crystal & symmetry & case & functional & remark & result & expt. \\
\hline
V2Ti2MoC5 & R3m, rhombohedral & neutral C vacancy defect (site 2 of 5), 40-atom cell, from the pure elements & HSE06 hybrid DFT & doubtful: it includes the strain energy of another functional's geometry & formation energy -0.26 eV & - \\
NaLiZnO2 & C2/m, monoclinic & - & MACE-MPA-0+D3(BJ) (machine-learned potential) & doubtful: it relaxed to a cell whose proportions differ from the given one's by over 8% & arithmetic mean of the Voigt and Reuss shear moduli 31.35 GPa; Hill-averaged Young's modulus 82.69 GPa; ν (Hill average) 0.319; aggregate compressional wave velocity VP 5.736 km s⁻¹; transverse wave speed cT in a polycrystalline solid 2.957 km s⁻¹; Debye characteristic temperature from elastic data 433.1 K & - \\
VRuNiGa & I-4m2 & Mn substituting for Ni, 1 in 8 & r2SCAN meta-GGA & - & DOS within ~0.4 eV of EF 0.646 states/eV per atom & - \\
ordered In0.25Ga0.75N & P-4m2, tetragonal & neutral In vacancy defect, 32-atom cell, from the pure elements & r2SCAN meta-GGA & - & formation energy 5.74 eV & - \\
Y6In5Ga & Cmmm & - & HSEsol & - & calculated energy band gap 0.00 eV & - \\
HfNiSi & R-3m, rhombohedral & - & HSE12s & - & calculated energy band gap 0.15 eV & - \\
InGa3Al2P6 & C2 & - & MACE-MPA-0 (machine-learned potential) & without LO-TO splitting & highest-frequency Γ mode without LO–TO splitting 417 cm⁻¹ & - \\
NbSe4 & C2/c & - & r2SCAN meta-GGA & - & lattice parameter a 8.423 Å; unit cell dimension b 8.424 Å; cell length c 6.448 Å & - \\
Li3LuBr6 & C2, monoclinic & neutral Br vacancy defect (site 2 of 3), 30-atom cell & HSE06 hybrid DFT & - & calculated largest gap near EF 3.714 eV; calculated gap between the highest occupied and lowest unoccupied levels 1.407 eV; total magnetization of the cell 1 μ_B; largest local magnetic moment (spin contribution) 0.154 μ_B & - \\
CaTi2O4-type magnesium aluminium oxide & - & substitutional S impurity at the O site (next to 4 Al), 2.5% S & DD-r2SCANH & - & calculated largest gap near EF 8.126 eV; calculated gap between the highest occupied and lowest unoccupied levels 8.126 eV & - \\
ordered CaY2Al0.5Ga0.5O & I4/mmm, tetragonal & - & DFT (PBEsol) & - & DOS within ~0.4 eV of EF 0.413 states/eV per atom; arithmetic mean of the Voigt and Reuss shear moduli 58.01 GPa; Hill-averaged Young's modulus 140.3 GPa; highest Γ-point phonon frequency of the simulation cell 422.0 cm⁻¹; energy relative to the composition-weighted average of CaY2AlO and CaY2GaO in their P4/mmm forms 0.298 meV atom⁻¹; ν (Hill average) 0.209 & - \\
SiC (carborundum) & P3m1, trigonal & - & BEEF-vdW & - & calculated largest gap near EF 1.944 eV; calculated gap between the highest occupied and lowest unoccupied levels 1.944 eV & SiC (8H, P63mc): band gap = 2.86 eV (indirect, exciton gap) \\